Computed values

At the r2SCAN, harmonic level, Nb (columbium) (space group Pm-3n, No. 223) shows a lowest Γ-point optical phonon frequency (r2SCAN, negative if imaginary) of 55 1/cm, a r2SCAN maximum zone-center phonon frequency without the nonanalytic correction of 228 1/cm, an ω_min at cell-doubling q-points (r2SCAN, negative if imaginary) of -86 1/cm, a wavenumber of the largest imaginary mode at the r²SCAN level (written as negative, 0 if absent) of -86 1/cm and a highest frequency in the r²SCAN phonon dispersion of 236 1/cm.
According to r2SCAN, harmonic, YZr2Sn (space group Cmcm) has a lowest Γ-point optical phonon frequency (r2SCAN, negative if imaginary) of 67 1/cm, a r2SCAN maximum zone-center phonon frequency without the nonanalytic correction of 217 1/cm, an ω_min at cell-doubling q-points (r2SCAN, negative if imaginary) of 35 1/cm, a wavenumber of the largest imaginary mode at the r²SCAN level (written as negative, 0 if absent) of 0 1/cm, a highest frequency in the r²SCAN phonon dispersion of 217 1/cm and a mode-averaged phonon frequency ω_avg from the r2SCAN meta-GGA of 134 1/cm.
At the r2SCAN, harmonic level, La3AgGeS7 (space group P63, No. 173) (element: Ag) shows a lowest Γ-point optical phonon frequency (r2SCAN, negative if imaginary) of 35 1/cm, a r2SCAN maximum zone-center phonon frequency without the nonanalytic correction of 419 1/cm, an ω_min at cell-doubling q-points (r2SCAN, negative if imaginary) of 30 1/cm, a wavenumber of the largest imaginary mode at the r²SCAN level (written as negative, 0 if absent) of 0 1/cm, a highest frequency in the r²SCAN phonon dispersion of 430 1/cm and a mode-averaged phonon frequency ω_avg from the r2SCAN meta-GGA of 187 1/cm.
At the r2SCAN, harmonic level, Sr3Al2O6 (tristrontium aluminate) (space group R-3m, No. 166) shows a lowest Γ-point optical phonon frequency (r2SCAN, negative if imaginary) of -94 1/cm, a r2SCAN maximum zone-center phonon frequency without the nonanalytic correction of 918 1/cm, an ω_min at cell-doubling q-points (r2SCAN, negative if imaginary) of -140 1/cm, a wavenumber of the largest imaginary mode at the r²SCAN level (written as negative, 0 if absent) of -140 1/cm and a highest frequency in the r²SCAN phonon dispersion of 945 1/cm.
According to r2SCAN+rVV10, harmonic, AgSbTe (space group C2/m, No. 12) has a lowest Γ-point optical phonon frequency (r2SCAN, negative if imaginary) of 35 1/cm, a r2SCAN maximum zone-center phonon frequency without the nonanalytic correction of 179 1/cm, an ω_min at cell-doubling q-points (r2SCAN, negative if imaginary) of 17 1/cm, a wavenumber of the largest imaginary mode at the r²SCAN level (written as negative, 0 if absent) of 0 1/cm, a highest frequency in the r²SCAN phonon dispersion of 181 1/cm and a mode-averaged phonon frequency ω_avg from the r2SCAN meta-GGA of 93 1/cm.
According to r2SCAN, harmonic, the barium copper phosphide BaCu6P2 (space group P4/mmm, No. 123) has a lowest Γ-point optical phonon frequency (r2SCAN, negative if imaginary) of 39 1/cm, a r2SCAN maximum zone-center phonon frequency without the nonanalytic correction of 324 1/cm, an ω_min at cell-doubling q-points (r2SCAN, negative if imaginary) of 22 1/cm, a wavenumber of the largest imaginary mode at the r²SCAN level (written as negative, 0 if absent) of 0 1/cm, a highest frequency in the r²SCAN phonon dispersion of 331 1/cm and a mode-averaged phonon frequency ω_avg from the r2SCAN meta-GGA of 166 1/cm.
At the r2SCAN, harmonic level, Zr2IrZn (space group Fm-3m) shows a lowest Γ-point optical phonon frequency (r2SCAN, negative if imaginary) of 72 1/cm, a r2SCAN maximum zone-center phonon frequency without the nonanalytic correction of 190 1/cm, an ω_min at cell-doubling q-points (r2SCAN, negative if imaginary) of -81 1/cm, a wavenumber of the largest imaginary mode at the r²SCAN level (written as negative, 0 if absent) of -81 1/cm and a highest frequency in the r²SCAN phonon dispersion of 245 1/cm.
At the r2SCAN+rVV10, harmonic level, the bismuth copper telluride BiCuTe2 (space group P3m1, No. 156) shows a lowest Γ-point optical phonon frequency (r2SCAN, negative if imaginary) of 41 1/cm, a r2SCAN maximum zone-center phonon frequency without the nonanalytic correction of 162 1/cm, an ω_min at cell-doubling q-points (r2SCAN, negative if imaginary) of 14 1/cm, a wavenumber of the largest imaginary mode at the r²SCAN level (written as negative, 0 if absent) of 0 1/cm, a highest frequency in the r²SCAN phonon dispersion of 164 1/cm and a mode-averaged phonon frequency ω_avg from the r2SCAN meta-GGA of 96 1/cm.